DFT results

## KV2Te3(10-17) surface [R-3m]
r2SCAN+rVV10 results
work function: 3.84 eV

## LaBiSb [P4/nmm]
r2SCAN+rVV10 results
volume: 31.6 Å³ per atom

## TbCo2Ge2 [I4/mmm]
DFT-r2SCAN results
remark: 4f moments left out
largest atomic moment: 0.93 μB
magnetisation: 0.00 T
size of the spin polarisation at Fermi level: 0.00 %
lead of parallel spins over the best other order: -31 meV per magnetic atom

## BaCuAs [P63/mmc]
DFT-r2SCAN results
bulk modulus: 57 GPa

## CaSn3O4 [P-62c]
DFT-r2SCAN results
calculated least direct gap: 1.74 eV

## BaCuAs2(001) surface [Cmcm]
r2SCAN+rVV10 results
work function: 3.60 eV

## Th2Ge(111) surface [I4/mcm]
r2SCAN+rVV10 results
work function: 3.31 eV

## Ba3VO6 [Cmc21]
DFT-r2SCAN results
density: 4.69 g/cm³
energy above competing phases: 99 meV/atom
cohesive energy: 5.59 eV/atom